According to r2SCAN+U, Tl4MoF7 [C2/m] has an electron effective mass along b of 0.61 m_e, an effective mass mn* for electrons 18° away from the c axis of 1.2 m_e and a me* (18° from a*) of 2.3 m_e.